Simulation summary

RhSi3P3 [P2_1, monoclinic] / r²SCAN shifted to the HSE06 gap / n (λ = 589 nm, E nearly ⊥ bc) 4.52 / index of refraction for b-polarized light (589 nm) 4.65 / n at 589 nm along the indicatrix axis 10° from the crystallographic c axis 4.80
Cs2TiP2 [Ibam, orthorhombic] / r²SCAN+rVV10 / m*_DOS (electrons) 1.9 m_0 / electron effective density of states (Nc) at 300 K 6.8e+19 cm⁻³ / energy separation between the two lowest conduction bands 0.00 eV / hole effective mass mp* 0.39 m_0 / hole DOS effective mass 0.68 m_0 / Nv at 300 K 1.4e+19 cm⁻³